First-principles data

the reaction Si3H8* → SiH3SiH2* + SiH3* on Ru/Si-terminated CsCl-type RuSi(110) precovered with 6.2 CO per nm² (0.97 nm² cell) was studied in RPBE//rev-vdW-DF2 (remark: the barrier may be too high, as the path starts above the reactants' lowest state; the saddle has no imaginary mode on a rigid slab; the surface itself rearranges), where its reverse activation barrier from the separately adsorbed products equals 2.02 eV and its energy of the transition state relative to the gas-phase reactant equals 1.59 eV.
The C-Ga pair (C(N)–Ga(Al)) in wurtzite aluminum nitride (charge 0, spin 1/2, about C1 symmetry, nucleus: Al with 3 N at 1.88 to 1.91 Å and 1 C at 1.94 Å, 1.94 Å from the atom with the most spin) was studied in r2SCAN on HSE06 geometries (remark: the isotropic part lacks core polarization), where its isotropic ²⁷Al hyperfine coupling a equals -22.0 MHz and its axial ²⁷Al hyperfine coupling b (A∥ = a + 2b) equals 2.54 MHz.
Within rev-vdW-DF2, the reaction AlH(N(CH3)2)* → Al(N(CH3)2)* + H* on Al/Cu-terminated θ-CuAl2(101) (remark: this method puts whole depositions too far uphill) is found to have a reaction energy (each species adsorbed separately) of -0.06 eV.
The reaction Al* + 3 HCl(g) + THF(g) → Al vacancy holding 3 H + AlCl3(THF)(g) at a top Al atom (originally bonded to 3 O) on bare alpha-Al2O3(0001) (1.37 nm² surface cell) was studied in RPBE//r2SCAN+rVV10 (remark: not checked against measurements), where its overall reaction energy per atom removed equals -2.30 eV.
Within LAK with a full core hole on r2SCAN geometries, an O atom (neighbours Ga at 1.79 Å (which has 4 O), Zn at 1.93 Å (4 O), Zn at 1.95 Å (5 O)) in a-In–Ga–Zn–O with cation ratio In:Ga:Zn = 1:4:1 (quenched structure 7, no defects, broadening of 1 eV, energy axis shifted so the ZnO peak matches experiment) (remark: such values missed their lab check; a learned potential made the glass) is found to have an onset of the O K-edge absorption (where the cross-section reaches 0.25 Mb) of 532.10 eV, a centroid of the O K-edge absorption (over 528 to 548 eV) of 538.87 eV, a peak energy of the O K-edge absorption (1st of 4 peaks) of 536.9 eV, a peak energy of the O K-edge absorption (2nd of 4 peaks) of 538.8 eV, a peak energy of the O K-edge absorption (3rd of 4 peaks) of 542.2 eV and a peak energy of the O K-edge absorption (4th of 4 peaks) of 545.4 eV.
A B atom (bonded to 3 C, and to O of the surface) of intact adsorbed BMe3 on OH/H-terminated Si(100)-(2×1) (one of each per dimer, all OH on the same side of the dimer row) (at a coverage of 0.85/nm²) was studied in PBEsol ΔSCF on r2SCAN+rVV10 geometries (remark: its lab check passed, but had no case like this; the surface is metastable, as it has a lower form), where its core-level B 1s binding energy (from the vacuum level of the adsorbate-free surface, calibrated to one measured line) equals 193.69 eV.
the gas-phase ligand exchange Pt(CH2CHCH2)2 + BH3 → PtH(CH2CHCH2) + BH2CH2CHCH2 was studied in PBE0-D3(BJ)//ωB97X-D3(BJ) (remark: not checked against measurements), where its transition-state enthalpy at 298 K (relative to the separated reactants, singlet path, step 1 of 2) equals -5.4 kJ/mol.
Ni2Al3 in P-3m1 was studied in RPBE on rescaled r2SCAN geometries (remark: not checked against measurements), where its bulk ballistic conductance per area at 300 K (along [1-100]) equals 0.584 ×10¹⁵ S/m².
Within r2SCAN meta-GGA, the Ca-Zn pair (Ca(Ga)–Zn(Ga)) in β-gallium(III) oxide in C2/m (ground-state structure at each charge state q) (remark: the supercell may bias an open shell's anisotropy; not checked against measurements) is found to have a lowest principal value of the elastic dipole (positive if it expands the crystal) (charge -1, Fermi level at the valence band top) of 12.5 eV, a middle principal value of the elastic dipole (positive if it expands the crystal) (charge -1, Fermi level at the valence band top) of 17.7 eV and a highest principal value of the elastic dipole (positive if it expands the crystal) (charge -1, Fermi level at the valence band top) of 20.8 eV.
Within HISS, C on O's site near the interface of amorphous Al2O3 on amorphous InGaZnO4 (6.3 Å into the amorphous InGaZnO4 from interface 2) (remark: one site in one model; one charge is only metastable; the defect moves or rebonds away from this site; includes a wider rearrangement of the stack; an unsure charge correction; its depth differs with its charge; the same calculation in HSE06 missed its lab check) is found to have a transition level above valence band of amorphous InGaZnO4 (+6/+4) of 5.99 eV.
the gas-phase dissociative ionization e⁻ + SeMe(NEt2) → SeMe⁺ + NEt2 + 2 e⁻ was studied in ωB97M-V//ωB97X-D3(BJ) (remark: not checked against measurements), where its thermochemical threshold energy at 0 K equals 10.80 eV.
TiCpCl3 adsorbed on Al-terminated Al3Ti(110) precovered with 8.6 Cl per nm² (surface cell area 1.4 nm²) was studied in optB88-vdW//rev-vdW-DF2 (remark: the same calculation in rev-vdW-DF2 missed its lab check on clean surfaces; the surface itself rearranges; an adsorbed state may be short-lived; may include a further rebuilding of the surface; the layer is metastable; it binds differently on the clean surface), where its change in adsorption energy from the clean surface (positive if weaker) equals 0.31 eV.